Calculated properties

KLa(NH<sub>2</sub>)<sub>4</sub> in C2/c by DFT-r2SCAN => hole mass (at 2° from a) 2.7 m_e, hole mass (along b) 8.0 m_e, hole mass (at 2° from the normal to the ab plane) 8.7 m_e
CaLu<sub>2</sub>O<sub>4</sub> in Cmcm by DFT-r2SCAN => elastic constant (C11) 318 GPa, elastic constant (C12) 67.0 GPa, elastic constant (C13) 57.2 GPa, elastic constant (C22) 269 GPa, elastic constant (C23) 111 GPa, elastic constant (C33) 231 GPa
C<sub>7</sub>H<sub>6</sub>ClNS in P2<sub>1</sub>/c by r2SCAN+rVV10 => energy above hull 245 meV/atom, cohesive energy 4.88 eV/atom, density 1.53 g/cm³
Ti<sub>6</sub>IrSb in Pm-3 by DFT-r2SCAN => states at the Fermi level per eV per atom of its element (Ti 3d) 1.32, states at the Fermi level per eV per atom of its element (Ir 5d) 0.31, states at the Fermi level per eV per atom of its element (Sb 5s) 0.010, states at the Fermi level per eV per atom of its element (Sb 5p) 0.11
Cs<sub>2</sub>LaBiS<sub>4</sub> in P2/m by r2SCAN+rVV10 => formation energy -1.56 eV/atom
Gd<sub>3</sub>BiO<sub>4</sub>Cl<sub>4</sub> in Amm2 by DFT-r2SCAN => magnetic moment 0.58 μB/atom
Tl<sub>2</sub>CuPu<sub>3</sub>O<sub>12</sub> in C2/m by DFT-HSE06 => calculated band gap 2.37 eV
Eu<sub>2</sub>Pt<sub>2</sub>O<sub>7</sub> in Fd-3m by DFT-r2SCAN => states at Fermi level with spin-orbit coupling 0.50 per eV per atom
RhPdB in C2/m by DFT-r2SCAN => colour CIELAB (L*) 81, colour CIELAB (a*) 0.00, colour CIELAB (b*) 7, colour CIELAB (C*) 7
CaMgAg<sub>4</sub>In<sub>2</sub> in R-3m by DFT-r2SCAN => wavelength (dip in reflectance) 420 nm, reflectance (dip in reflectance) 61 %
Ti<sub>3</sub>Nb<sub>2</sub> in I4/mmm by DFT-r2SCAN => resistivity times mean free path along worst axis 16.7 ×10⁻¹⁶ Ω m²
C<sub>6</sub>H<sub>18</sub>MnN<sub>4</sub>Se<sub>3</sub>Sn in P-1 by r2SCAN+rVV10 shifted to the HSE06 gap => refractive index at 589 nm (at 42° from a) 2.00, refractive index at 589 nm (at 34° from c) 2.09, refractive index at 589 nm (at 52° from a) 2.12
Cs<sub>3</sub>CuMn<sub>2</sub>Cl<sub>9</sub> in C2/m by DFT-HSE06 => calculated band gap 1.55 eV
Ca<sub>3</sub>Rh<sub>2</sub>Sn<sub>7</sub> in Cmmm by DFT-r2SCAN => reflectance (450 nm) 49 %, reflectance (550 nm) 48 %, reflectance (633 nm) 51 %, reflectance (650 nm) 53 %
SrAu<sub>6</sub>Ge<sub>4</sub> in I-42m by DFT-r2SCAN => nearest neighbours (Au–Ge) 2.50 Å, nearest neighbours (Sr–Ge) 3.18 Å
MgNb<sub>2</sub>Pd<sub>9</sub> in P4/mmm by DFT-r2SCAN => elastic constant (C11) 271 GPa, elastic constant (C12) 146 GPa, elastic constant (C13) 141 GPa, elastic constant (C33) 256 GPa, elastic constant (C44) 103 GPa, elastic constant (C66) 110 GPa